First-principles data

compound & symmetry & method & ∂Pa/∂T at constant strain at 300 K [MPa/K] & compressive thermal stress along b per unit temperature rise in a fixed cell at 300 K [MPa/K] & c-axis thermal pressure coefficient at 300 K [MPa/K] \\
\hline
MgHgSi2As4 & I-4 & DFT-r2SCAN & 1.3 & 1.3 & 0.94 \\
CoRu & Pmma & DFT-r2SCAN & 8.5 & 6.8 & 7.2 \\
wurtzite-derived Mg₂PN₃ & - & DFT-r2SCAN & 2.5 & 2.6 & 2.1 \\
TaRu₃ & P6̄m2 & DFT-r2SCAN & 6.9 & 6.9 & 1.9 \\
BaCu₂O₂ & I4₁/amd & DFT-r2SCAN & 2.3 & 2.3 & 1.0 \\
rhombohedral GeTe & - & r2SCAN+rVV10 & 2.2 & 2.2 & 1.0 \\
Bi2Ge3O9 & P63/m & DFT-r2SCAN & 0.91 & 0.91 & 0.28 \\
GeS₂ & I4̄2d & DFT-r2SCAN & 0.76 & 0.76 & 0.85 \\
Hf₂S & P6₃/mmc & DFT-r2SCAN & 2.5 & 2.5 & 3.7 \\
Cu₄O₃ & I4₁/amd & DFT-r2SCAN & 1.8 & 1.8 & 1.6 \\
Cr2(CN2)3 & R-3c & DFT-r2SCAN & 1.3 & 1.3 & 0.13 \\
Ca₂CuO₃ & Immm & DFT-r2SCAN & 4.4 & 4.3 & 4.5 \\